Relaxed structures from a DFT study of an O vacancy near the interface of SiO2 on relaxed Si0.25Ge0.75(001)

They can include metastable forms and reference structures, such as a clean host or a free molecule. Learned potentials proposed many of the starting structures, and made any amorphous part.

A periodic cell (Ge70H4O71Si66, charge +1, net moment 1 μB), relaxed in r2SCAN:
211
Lattice="11.2212 0 0 0 11.2212 0 0.0683 0.5976 30.4881" pbc="T T T"
O 10.442 5.842 0.028
H 2.732 8.525 0.073
O 11.128 0.336 0.333
O 3.586 11.197 0.408
Ge 6.694 1.218 0.472
Ge 1.712 7.47 0.507
O 5.371 9.364 0.476
Si 4.817 4.858 0.715
Si 6.678 6.45 0.726
Si 0.956 1.52 0.774
Si 9.652 4.652 0.819
Si 10.125 10.343 0.807
Si 5.881 8.432 1.724
Si 2.771 0.426 1.789
Ge 5.697 2.973 1.923
Ge 2.929 5.843 1.883
Ge 8.367 0.205 1.979
Ge 11.057 3.135 2.032
Ge 0.149 8.678 2.01
Ge 8.318 5.813 2.321
Ge 4.184 1.649 3.307
Ge 1.465 4.442 3.316
Ge 4.305 7.31 3.284
Ge 7.069 9.871 3.31
Ge 1.616 10.086 3.32
Ge 9.72 1.663 3.441
Ge 9.874 7.317 3.427
Ge 7.031 4.24 3.572
Ge 5.599 0.13 4.681
Ge 0.049 0.209 4.72
Si 2.84 3.045 4.75
Ge 0.042 5.819 4.78
Ge 5.584 5.797 4.79
Si 2.932 8.666 4.757
Si 8.485 8.661 4.83
Si 8.453 2.974 4.969
Ge 1.45 1.639 6.126
Ge 7.077 7.21 6.142
Ge 1.485 7.262 6.116
Si 9.873 10.038 6.148
Ge 7.011 1.528 6.173
Si 4.19 4.404 6.158
Si 9.872 4.41 6.191
Si 4.252 10.013 6.154
Ge 2.857 0.193 7.547
Ge 8.474 0.162 7.583
Ge 0.042 3.019 7.577
Ge 5.598 2.999 7.554
Ge 2.834 5.81 7.568
Ge 8.47 5.797 7.579
Ge 0.037 8.641 7.556
Ge 5.647 8.629 7.553
Ge 4.215 1.611 9.007
Ge 9.851 1.611 8.992
Ge 1.45 4.396 9.003
Ge 7.059 4.369 8.981
Ge 4.233 7.23 8.977
Ge 9.842 7.233 8.995
Ge 1.465 10.008 8.997
Ge 7.065 9.988 8.999
Si 2.85 3.023 10.408
Si 8.475 3.002 10.393
Ge 5.618 5.784 10.391
Ge 11.224 5.776 10.409
Si 2.861 8.615 10.403
Si 8.441 8.616 10.402
Ge 0.032 11.406 10.424
Ge 5.644 11.407 10.414
Si 9.815 9.988 11.742
Ge 1.469 1.638 11.806
Ge 7.088 1.628 11.793
Si 4.217 4.394 11.771
Si 9.827 4.362 11.781
Ge 1.457 7.184 11.763
Ge 7.036 7.211 11.778
Si 4.245 9.988 11.762
Ge 11.182 8.568 13.101
Ge 11.242 3.035 13.23
Ge 5.658 3.077 13.171
Ge 2.825 5.737 13.215
Ge 8.43 5.753 13.16
Ge 5.59 8.598 13.208
Ge 2.91 11.406 13.168
Ge 8.488 11.388 13.192
Ge 1.392 9.974 14.431
Ge 4.346 1.624 14.588
Ge 9.844 1.618 14.643
Ge 9.837 7.119 14.571
Ge 4.137 7.204 14.644
Ge 7.094 9.947 14.592
Ge 1.447 4.366 14.742
Ge 7.004 4.48 14.685
Si 2.66 8.609 15.933
Si 2.883 2.882 16.049
Si 8.425 3.034 15.992
Si 8.511 8.556 15.956
Ge 0.081 11.36 15.965
Ge 5.767 11.391 16.017
Ge 5.568 5.931 16.141
Ge 11.237 5.841 16.154
Ge 3.778 10.382 17.032
Si 2.044 0.865 17.132
Si 10.308 9.541 17.151
Si 0.833 7.857 17.29
Si 7.226 1.576 17.372
Si 4.274 4.301 17.375
Si 7.044 7.411 17.433
Ge 9.894 4.22 17.492
H 10.91 3.169 17.962
O 8.433 0.943 18.322
O 7.727 6.295 18.386
O 3.309 5.107 18.473
O 6.457 8.567 18.454
H 3.974 10.025 18.499
Si 5.539 2.673 18.565
O 9.9 9.987 18.686
O 1.866 0.784 18.788
O 1.026 7.713 18.936
O 4.372 1.588 18.981
Si 8.863 5.515 19.227
Si 8.993 11.11 19.424
O 0.883 5.197 19.565
Si 2.93 1.58 19.722
Si 2.38 4.625 19.714
O 2.288 3.043 19.785
O 9.941 6.612 19.761
O 6.174 3.203 19.955
Si 0.324 6.666 19.959
Si 6.612 9.181 19.953
O 7.674 10.393 20.035
O 8.131 4.847 20.514
O 5.17 9.726 20.485
O 9.907 0.627 20.559
Si 6.685 4.301 21.007
O 7.095 8.027 20.998
O 2.968 5.113 21.124
O 5.567 5.47 21.061
O 3.159 1.026 21.203
O 3.898 7.535 21.174
O 0.685 6.992 21.489
Si 4.175 6.018 21.661
Si 4.345 9.002 21.693
Si 10.521 11.452 22.023
O 3.053 9.84 22.162
O 10.117 9.898 22.19
O 0.912 11.524 22.226
O 6.859 3.538 22.407
Si 2.518 11.363 22.387
Si 6.872 8.034 22.61
O 5.433 8.755 22.896
Si 0.402 6.716 23.052
O 9.822 1.143 23.161
O 6.931 6.524 23.169
O 4.148 5.93 23.27
O 8.025 8.852 23.35
O 10.989 5.257 23.38
O 10.467 7.708 23.548
Si 9.612 9.049 23.455
O 3.08 0.623 23.827
Si 6.513 3.089 23.915
O 1.776 6.936 23.875
O 5.149 2.238 24.002
O 7.679 2.105 24.43
Si 9.265 1.845 24.512
Si 3.142 6.32 24.477
O 9.985 3.268 24.688
Si 10.126 4.863 24.7
Si 7.124 5.912 24.66
O 6.391 4.466 24.78
O 8.706 5.632 24.835
O 9.83 9.814 24.819
Si 4.082 1.377 24.856
O 2.845 4.981 25.313
O 3.868 7.413 25.422
O 3.196 2.407 25.731
O 6.492 7.007 25.699
O 9.551 0.936 25.828
O 4.83 11.597 25.906
O 10.976 5.28 26.009
Si 10.206 10.696 26.067
O 0.6 10.818 26.147
Si 3.228 3.866 26.401
Si 5.136 7.612 26.41
O 5.161 9.174 26.86
O 4.652 4.16 27.105
Si 4.525 10.639 27.19
O 9.697 9.914 27.401
O 2.917 10.632 27.362
Si 1.403 11.129 27.517
O 2.158 3.906 27.59
Si 10.725 5.282 27.592
O 1.161 1.475 27.813
O 4.941 6.723 27.754
O 9.214 5.801 27.923
O 10.935 3.786 28.224
Si 5.225 5.191 28.199
O 0.525 6.382 28.224
O 6.807 4.854 28.304
Si 1.124 2.977 28.381
O 5.086 11.194 28.633
O 0.726 10.245 28.7
Si 10.482 9.501 28.773
Si 8.059 5.562 29.024
Si 0.134 7.37 29.466
H 7.449 2.404 29.733
O 4.538 5 29.655
O 7.508 6.946 29.721
O 1.559 2.892 29.933
O 9.604 10.19 29.966
O 8.684 4.603 30.196
Si 5.112 11.391 30.26

A periodic cell (Ge70H4O71Si66), relaxed in r2SCAN:
211
Lattice="11.2212 0 0 0 11.2212 0 0.0683 0.5976 30.4881" pbc="T T T"
O 10.441 5.821 0.024
H 2.731 8.505 0.069
O 11.135 0.324 0.322
O 3.588 11.185 0.408
Ge 6.699 1.208 0.483
Ge 1.717 7.454 0.526
O 5.373 9.352 0.479
Si 4.823 4.847 0.723
Si 6.677 6.44 0.733
Si 0.962 1.505 0.778
Si 9.653 4.637 0.832
Si 10.131 10.334 0.811
Si 5.883 8.417 1.73
Si 2.772 0.415 1.794
Ge 5.701 2.962 1.928
Ge 2.938 5.828 1.891
Ge 8.375 0.188 1.98
Ge 11.065 3.118 2.031
Ge 0.151 8.672 2.014
Ge 8.318 5.802 2.324
Ge 4.188 1.634 3.313
Ge 1.47 4.426 3.326
Ge 4.317 7.295 3.296
Ge 7.07 9.858 3.316
Ge 1.624 10.074 3.331
Ge 9.729 1.646 3.449
Ge 9.88 7.305 3.436
Ge 7.036 4.226 3.584
Ge 5.602 0.115 4.679
Ge 0.053 0.194 4.72
Si 2.843 3.029 4.749
Ge 0.046 5.805 4.777
Ge 5.591 5.776 4.793
Si 8.492 8.649 4.827
Si 2.938 8.654 4.756
Si 8.463 2.959 4.964
Ge 1.453 1.624 6.131
Ge 1.488 7.249 6.12
Ge 7.082 7.197 6.145
Ge 7.016 1.516 6.176
Si 4.191 4.389 6.166
Si 9.878 4.396 6.196
Si 4.257 9.999 6.159
Si 9.875 10.025 6.155
Ge 2.861 0.179 7.54
Ge 5.605 2.983 7.544
Ge 0.041 8.627 7.548
Ge 5.652 8.616 7.544
Ge 8.477 0.152 7.575
Ge 0.045 3.006 7.57
Ge 2.835 5.796 7.56
Ge 8.476 5.783 7.571
Ge 4.22 1.599 9.005
Ge 9.856 1.598 8.992
Ge 1.453 4.382 9.003
Ge 7.064 4.355 8.98
Ge 4.238 7.216 8.975
Ge 9.847 7.219 8.994
Ge 1.468 9.994 8.996
Ge 7.071 9.975 8.998
Si 2.856 3.011 10.396
Si 8.48 2.989 10.38
Ge 5.622 5.769 10.375
Ge 11.226 5.76 10.397
Si 2.868 8.601 10.389
Si 8.447 8.603 10.39
Ge 0.036 11.392 10.412
Ge 5.648 11.393 10.4
Si 9.819 9.974 11.737
Ge 1.475 1.625 11.798
Ge 7.094 1.614 11.784
Si 9.831 4.348 11.776
Si 4.223 4.38 11.764
Ge 1.46 7.171 11.755
Ge 7.041 7.197 11.769
Si 4.249 9.975 11.757
Ge 8.434 5.74 13.146
Ge 11.187 8.554 13.086
Ge 11.248 3.021 13.215
Ge 5.663 3.063 13.155
Ge 2.831 5.725 13.199
Ge 5.597 8.584 13.193
Ge 2.914 11.393 13.155
Ge 8.492 11.375 13.178
Ge 1.396 9.961 14.422
Ge 4.352 1.613 14.578
Ge 9.849 1.605 14.63
Ge 9.842 7.107 14.56
Ge 4.143 7.191 14.632
Ge 7.098 9.934 14.582
Ge 1.454 4.353 14.728
Ge 7.008 4.465 14.672
Si 8.517 8.545 15.946
Si 2.665 8.594 15.922
Si 2.887 2.87 16.039
Si 8.429 3.019 15.979
Ge 0.086 11.35 15.955
Ge 5.773 11.378 16.006
Ge 11.246 5.83 16.139
Ge 5.574 5.918 16.129
Ge 3.782 10.37 17.02
Si 2.048 0.853 17.121
Si 10.316 9.529 17.14
Si 0.839 7.843 17.279
Si 7.233 1.562 17.363
Si 4.282 4.287 17.363
Si 7.051 7.397 17.421
Ge 9.899 4.209 17.473
H 10.913 3.161 17.956
O 8.436 0.932 18.327
O 7.733 6.289 18.388
O 6.464 8.552 18.45
O 3.322 5.089 18.475
H 3.974 10.014 18.49
Si 5.547 2.661 18.551
O 9.911 9.976 18.681
O 1.872 0.774 18.783
O 1.03 7.695 18.931
O 4.382 1.574 18.972
Si 8.87 5.497 19.212
Si 9.003 11.096 19.417
O 0.894 5.178 19.568
Si 2.942 1.564 19.712
Si 2.392 4.608 19.712
O 2.301 3.027 19.797
O 9.948 6.589 19.763
Si 6.623 9.166 19.945
O 6.168 3.19 19.952
Si 0.331 6.648 19.952
O 7.689 10.373 20.037
O 8.138 4.826 20.502
O 5.183 9.713 20.485
O 9.916 0.611 20.559
Si 6.693 4.285 20.997
O 7.101 8.009 20.993
O 2.978 5.102 21.124
O 5.579 5.459 21.064
O 3.176 1.005 21.194
O 3.909 7.523 21.173
O 0.691 6.975 21.485
Si 4.185 6.005 21.659
Si 4.358 8.989 21.69
Si 10.535 11.441 22.019
O 3.066 9.825 22.163
O 10.138 9.886 22.194
O 0.927 11.514 22.223
O 6.87 3.523 22.4
Si 2.534 11.351 22.382
Si 6.883 8.02 22.604
O 5.445 8.741 22.895
Si 0.411 6.701 23.048
O 9.839 1.132 23.16
O 6.946 6.512 23.168
O 4.158 5.918 23.269
O 8.038 8.841 23.339
O 10.999 5.243 23.384
O 10.477 7.693 23.546
Si 9.624 9.035 23.454
O 3.096 0.612 23.822
Si 6.527 3.077 23.908
O 1.786 6.923 23.869
O 5.165 2.22 23.997
O 7.694 2.095 24.424
Si 9.281 1.831 24.512
Si 3.152 6.309 24.476
O 10 3.254 24.694
Si 10.138 4.851 24.707
Si 7.134 5.9 24.659
O 6.4 4.453 24.773
O 8.715 5.616 24.835
O 9.833 9.798 24.82
Si 4.096 1.365 24.856
O 2.854 4.97 25.312
O 3.877 7.403 25.418
O 3.212 2.4 25.723
O 6.498 6.996 25.695
O 9.559 0.919 25.825
O 4.843 11.587 25.908
O 10.984 5.272 26.015
Si 10.215 10.678 26.071
O 0.609 10.803 26.141
Si 3.238 3.856 26.402
Si 5.144 7.6 26.411
O 5.169 9.164 26.855
O 4.662 4.153 27.104
Si 4.534 10.63 27.196
O 9.709 9.895 27.401
O 2.925 10.623 27.35
Si 1.41 11.116 27.513
O 2.165 3.89 27.587
Si 10.732 5.273 27.602
O 1.167 1.464 27.799
O 4.947 6.711 27.751
O 9.219 5.785 27.924
O 10.944 3.772 28.221
Si 5.234 5.18 28.206
O 0.532 6.371 28.229
O 6.816 4.845 28.3
Si 1.131 2.962 28.384
O 5.091 11.181 28.637
O 0.736 10.232 28.694
Si 10.493 9.485 28.78
Si 8.065 5.549 29.034
Si 0.145 7.355 29.481
H 7.448 2.381 29.734
O 4.545 4.989 29.657
O 7.511 6.933 29.722
O 1.571 2.872 29.929
O 9.613 10.184 29.962
O 8.689 4.587 30.199
Si 5.118 11.382 30.272

A periodic cell (Ge70H4O71Si66, charge +2), relaxed in HSE06:
211
Lattice="11.2212 0 0 0 11.2212 0 0.0683 0.5976 30.4881" pbc="T T T"
O 10.713 5.356 0.185
O 3.518 11.031 0.363
Ge 6.621 1.121 0.472
O 5.333 9.241 0.457
Si 0.797 1.285 0.586
Si 4.832 4.774 0.668
Si 6.687 6.356 0.729
Ge 1.776 7.47 0.719
Si 9.591 4.346 0.886
Si 9.891 10.065 0.935
Si 2.636 0.259 1.695
Si 5.836 8.312 1.717
Ge 5.622 2.87 1.908
Ge 2.959 5.674 1.94
Ge 8.228 0.097 2.035
Ge 10.965 2.805 2.034
Ge 0.066 8.551 2.132
Ge 8.291 5.649 2.305
Ge 4.061 1.527 3.242
Ge 1.388 4.245 3.275
Ge 4.304 7.196 3.32
Ge 6.967 9.719 3.351
Ge 1.579 9.993 3.361
Ge 9.665 1.442 3.531
Ge 9.789 7.131 3.494
Ge 6.976 4.1 3.578
Si 2.78 2.914 4.736
Ge 5.496 11.243 4.656
Ge 11.227 5.645 4.774
Ge 5.564 5.664 4.809
Si 2.896 8.541 4.762
Si 8.424 8.535 4.849
Ge 11.228 11.273 4.794
Si 8.396 2.841 4.972
Ge 1.439 7.129 6.11
Ge 6.934 1.408 6.17
Ge 1.407 1.531 6.155
Si 4.133 4.285 6.152
Si 9.819 4.275 6.205
Ge 7.029 7.091 6.177
Si 4.193 9.906 6.167
Si 9.816 9.89 6.188
Ge 5.55 2.896 7.543
Ge 11.219 2.915 7.589
Ge 2.798 5.701 7.558
Ge 8.44 5.685 7.586
Ge 5.603 8.536 7.553
Ge 11.219 8.506 7.56
Ge 2.816 11.311 7.559
Ge 8.419 11.278 7.573
Ge 4.175 1.522 9.017
Ge 9.801 1.509 8.996
Ge 1.411 4.307 9.011
Ge 7.013 4.269 8.983
Ge 4.189 7.136 8.979
Ge 9.805 7.127 9.015
Ge 1.417 9.905 8.999
Ge 7.024 9.895 9.01
Si 2.822 2.949 10.401
Si 8.439 2.917 10.38
Ge 5.588 5.705 10.377
Ge 11.196 5.69 10.415
Si 2.829 8.534 10.391
Si 8.413 8.534 10.396
Ge 5.618 11.333 10.41
Ge 11.217 11.319 10.415
Si 4.211 9.919 11.749
Si 9.78 9.915 11.744
Ge 1.438 1.568 11.795
Ge 7.059 1.561 11.797
Si 4.192 4.324 11.769
Si 9.788 4.281 11.774
Ge 1.429 7.116 11.765
Ge 7.006 7.138 11.774
Ge 8.403 5.684 13.146
Ge 11.162 8.511 13.093
Ge 2.898 11.359 13.147
Ge 5.645 3.027 13.169
Ge 11.217 2.975 13.209
Ge 2.815 5.684 13.202
Ge 5.567 8.545 13.184
Ge 8.468 11.335 13.186
Ge 1.377 9.941 14.407
Ge 4.33 1.582 14.586
Ge 9.821 1.581 14.639
Ge 9.811 7.059 14.552
Ge 4.123 7.168 14.633
Ge 7.06 9.903 14.577
Ge 1.425 4.319 14.712
Ge 6.982 4.439 14.702
Si 8.489 8.514 15.915
Si 2.657 8.595 15.903
Ge 0.082 11.338 15.936
Si 2.865 2.861 16.027
Si 8.429 3.01 16.006
Ge 5.758 11.359 16.017
Ge 11.238 5.806 16.122
Ge 5.55 5.918 16.149
Ge 3.759 10.366 17.035
Si 2.036 0.862 17.118
Si 10.299 9.502 17.072
Si 0.829 7.838 17.226
Si 7.221 1.553 17.375
Si 4.228 4.297 17.366
Si 7.062 7.386 17.436
Ge 9.935 4.196 17.491
H 10.963 3.158 17.967
O 8.441 0.939 18.327
O 7.779 6.249 18.331
Si 5.525 2.695 18.533
O 3.266 5.076 18.489
O 6.529 8.518 18.512
H 3.957 9.996 18.503
O 9.877 9.935 18.605
O 1.848 0.847 18.772
O 1.035 7.749 18.871
O 4.342 1.662 19.015
Si 8.927 5.529 19.206
Si 9.038 11.077 19.375
Si 2.889 1.64 19.724
O 9.959 6.668 19.74
Si 2.386 4.666 19.788
O 0.921 5.322 19.768
O 2.218 3.087 19.861
O 6.203 3.3 19.868
Si 0.329 6.811 19.982
Si 6.695 9.175 19.984
O 7.733 10.4 20.042
O 10.04 0.5 20.488
O 8.19 4.878 20.498
O 5.25 9.715 20.502
Si 6.731 4.35 20.947
O 5.636 5.53 21.077
O 7.228 8.091 21.08
O 3.118 1.048 21.193
O 3.067 5.124 21.167
O 3.972 7.564 21.265
O 0.609 7.4 21.464
Si 4.252 6.041 21.712
Si 4.446 9.033 21.736
Si 10.585 0.47 22.012
O 3.161 9.872 22.207
O 6.875 3.551 22.325
O 0.943 11.386 22.261
Si 2.562 11.366 22.39
O 10.194 1.868 22.732
Si 6.966 8.071 22.676
O 9.746 10.568 22.792
O 5.544 8.83 22.939
Si 0.447 7.212 23.055
O 6.919 6.542 23.184
O 4.196 5.948 23.332
O 10.858 5.845 23.352
O 8.125 8.744 23.545
O 10.809 8.399 23.727
O 3.152 0.687 23.809
Si 6.677 3.085 23.837
O 1.877 7.13 23.795
Si 9.548 9.388 23.846
O 5.346 2.199 24.013
O 7.923 2.125 24.205
Si 9.529 2.237 24.152
O 9.947 3.727 24.507
Si 3.147 6.415 24.47
Si 10.123 5.293 24.663
Si 7.144 5.967 24.673
Si 4.18 1.433 24.81
O 6.633 4.431 24.756
O 8.725 6.014 24.973
O 10.109 1.31 25.338
O 2.744 5.097 25.316
O 9.444 9.964 25.368
O 3.843 7.466 25.484
O 3.309 2.536 25.604
O 6.425 6.966 25.725
O 4.851 11.668 25.931
O 11.033 5.545 25.983
O 0.614 10.68 26.069
Si 10.271 11.136 26.075
Si 3.276 3.965 26.318
Si 5.136 7.642 26.432
O 5.291 9.209 26.809
O 4.698 4.336 26.977
Si 4.598 10.629 27.143
O 2.988 10.461 27.246
Si 1.522 11.033 27.345
Si 10.764 5.255 27.522
O 1.311 1.407 27.576
O 2.286 3.857 27.588
O 9.846 11.353 27.669
O 4.957 6.821 27.828
O 10.992 3.691 27.931
O 9.308 5.774 27.986
Si 1.172 2.892 28.181
Si 5.254 5.264 28.162
O 6.832 4.9 28.256
O 0.645 6.216 28.305
O 0.81 10.306 28.646
O 5.066 11.149 28.626
Si 8.094 5.525 29.021
Si 10.576 10.875 29.011
O 4.553 4.963 29.595
H 7.422 2.257 29.732
O 1.366 2.708 29.776
Si 0.612 6.73 29.799
O 7.585 6.891 29.76
O 9.62 9.967 29.942
O 8.674 4.482 30.144
Si 5.072 11.273 30.257
O 10.918 0.68 30.408
H 2.739 8.993 30.395

A periodic cell (Ge70H4O71Si66, charge +1, net moment 1 μB), relaxed in HSE06:
211
Lattice="11.2212 0 0 0 11.2212 0 0.0683 0.5976 30.4881" pbc="T T T"
H 2.658 8.467 0.073
O 10.637 5.481 0.172
O 3.526 11.04 0.384
Ge 6.63 1.118 0.487
O 5.344 9.242 0.461
Si 0.804 1.289 0.597
Ge 1.714 7.376 0.579
Si 4.815 4.772 0.679
Si 6.684 6.341 0.729
Si 9.617 4.421 0.861
Si 9.897 10.061 0.961
Si 2.631 0.25 1.713
Si 5.837 8.302 1.716
Ge 5.621 2.872 1.912
Ge 2.928 5.705 1.892
Ge 10.979 2.855 2.007
Ge 8.241 0.104 2.055
Ge 0.104 8.506 2.073
Ge 8.287 5.649 2.318
Ge 4.058 1.531 3.247
Ge 1.411 4.262 3.259
Ge 4.283 7.183 3.299
Ge 1.549 9.972 3.348
Ge 6.968 9.72 3.35
Ge 9.683 1.482 3.512
Ge 9.794 7.159 3.47
Ge 6.967 4.108 3.584
Si 2.777 2.924 4.735
Ge 11.223 5.655 4.749
Si 2.892 8.543 4.747
Ge 5.494 11.243 4.652
Ge 5.553 5.677 4.802
Si 8.427 8.537 4.847
Ge 11.228 11.286 4.776
Si 8.4 2.852 4.968
Ge 1.406 1.534 6.146
Ge 1.436 7.13 6.096
Ge 6.939 1.411 6.16
Si 4.135 4.291 6.151
Si 9.825 4.289 6.195
Ge 7.028 7.095 6.17
Si 4.188 9.905 6.159
Si 9.816 9.904 6.177
Ge 5.554 2.899 7.535
Ge 5.602 8.538 7.546
Ge 11.22 8.514 7.546
Ge 11.22 2.921 7.579
Ge 2.793 5.706 7.552
Ge 8.441 5.692 7.579
Ge 2.815 11.315 7.551
Ge 8.419 11.283 7.568
Ge 4.177 1.525 9.009
Ge 9.801 1.515 8.988
Ge 1.41 4.309 9.006
Ge 7.016 4.272 8.976
Ge 4.187 7.139 8.972
Ge 9.806 7.134 9.006
Ge 1.418 9.907 8.992
Ge 7.023 9.898 9.004
Si 8.44 2.921 10.377
Si 2.824 2.952 10.396
Ge 5.588 5.707 10.37
Ge 11.195 5.694 10.409
Si 2.829 8.537 10.388
Si 8.414 8.538 10.392
Ge 5.617 11.336 10.404
Ge 11.217 11.322 10.407
Si 4.212 9.922 11.747
Si 9.781 9.918 11.74
Ge 1.439 1.569 11.79
Ge 7.06 1.562 11.792
Si 4.194 4.327 11.766
Si 9.79 4.285 11.77
Ge 1.429 7.118 11.762
Ge 7.006 7.139 11.768
Ge 8.403 5.685 13.144
Ge 11.163 8.513 13.09
Ge 2.898 11.359 13.145
Ge 5.645 3.028 13.166
Ge 11.219 2.976 13.206
Ge 2.816 5.686 13.2
Ge 5.568 8.546 13.182
Ge 8.469 11.336 13.183
Ge 1.379 9.94 14.408
Ge 9.812 7.06 14.55
Ge 4.33 1.583 14.585
Ge 9.822 1.581 14.636
Ge 4.125 7.169 14.633
Ge 7.062 9.903 14.575
Ge 1.427 4.319 14.711
Ge 6.983 4.438 14.7
Si 8.489 8.512 15.915
Si 2.657 8.594 15.907
Ge 0.084 11.338 15.937
Si 2.866 2.862 16.029
Si 8.43 3.008 16.006
Ge 5.759 11.359 16.016
Ge 11.239 5.807 16.122
Ge 5.552 5.918 16.151
Ge 3.761 10.366 17.037
Si 2.037 0.862 17.12
Si 10.301 9.499 17.071
Si 0.829 7.836 17.233
Si 7.222 1.55 17.376
Si 4.231 4.296 17.37
Si 7.066 7.383 17.44
Ge 9.935 4.197 17.491
H 10.964 3.159 17.969
O 8.441 0.935 18.331
O 7.784 6.248 18.339
Si 5.528 2.692 18.534
O 3.274 5.073 18.5
O 6.535 8.514 18.518
H 3.959 9.998 18.506
O 9.875 9.927 18.604
O 1.849 0.847 18.776
O 1.032 7.747 18.879
O 4.344 1.66 19.018
Si 8.93 5.524 19.213
Si 9.041 11.071 19.377
Si 2.892 1.637 19.729
Si 2.392 4.663 19.798
O 0.928 5.322 19.777
O 9.962 6.66 19.751
O 2.222 3.084 19.869
O 6.205 3.295 19.87
Si 0.331 6.809 19.995
Si 6.701 9.169 19.992
O 7.737 10.396 20.048
O 10.049 0.49 20.485
O 8.191 4.87 20.503
O 5.255 9.709 20.509
Si 6.733 4.339 20.956
O 5.639 5.519 21.087
O 7.234 8.085 21.088
O 3.123 1.041 21.195
O 3.071 5.12 21.178
O 3.98 7.557 21.268
O 0.609 7.395 21.476
Si 4.258 6.036 21.725
Si 4.453 9.025 21.744
Si 10.591 0.457 22.012
O 3.168 9.867 22.21
O 6.878 3.532 22.328
O 0.95 11.377 22.26
Si 2.568 11.361 22.396
O 10.194 1.853 22.726
Si 6.975 8.062 22.686
O 9.752 10.55 22.782
O 5.551 8.822 22.944
Si 0.455 7.209 23.072
O 6.928 6.532 23.189
O 4.202 5.949 23.342
O 10.873 5.841 23.372
O 8.132 8.74 23.551
O 10.815 8.398 23.74
O 3.158 0.682 23.811
Si 6.686 3.069 23.845
O 1.893 7.139 23.796
Si 9.554 9.386 23.857
O 5.355 2.182 24.02
Si 9.532 2.224 24.149
O 7.926 2.096 24.203
O 9.92 3.725 24.469
Si 3.153 6.416 24.484
Si 10.133 5.28 24.681
Si 7.158 5.96 24.682
Si 4.182 1.429 24.822
O 6.653 4.419 24.756
O 8.737 6.019 24.974
O 10.131 1.306 25.33
O 2.742 5.096 25.315
O 9.444 9.978 25.369
O 3.855 7.463 25.495
O 3.316 2.547 25.589
O 6.43 6.962 25.724
O 4.838 11.66 25.945
O 11.042 5.487 25.994
O 0.615 10.661 26.085
Si 10.281 11.139 26.089
Si 3.277 3.967 26.325
Si 5.147 7.635 26.449
O 5.3 9.205 26.817
O 4.702 4.344 26.97
Si 4.591 10.617 27.162
O 2.983 10.428 27.253
Si 1.524 11.024 27.363
O 1.353 1.404 27.546
O 2.297 3.847 27.592
Si 10.792 5.218 27.552
O 9.851 11.371 27.673
O 4.978 6.812 27.839
O 10.995 3.633 27.922
O 9.299 5.708 27.967
Si 1.188 2.876 28.186
Si 5.261 5.249 28.175
O 6.834 4.868 28.257
O 0.642 6.144 28.342
O 5.056 11.149 28.637
O 0.802 10.339 28.671
Si 8.099 5.493 29.024
Si 10.56 10.894 29.033
O 4.563 4.944 29.602
Si 0.194 7.096 29.595
H 7.429 2.253 29.746
O 1.403 2.663 29.771
O 7.572 6.862 29.753
O 9.559 10.033 29.954
O 8.672 4.473 30.167
Si 5.074 11.275 30.272
O 10.92 0.692 30.433
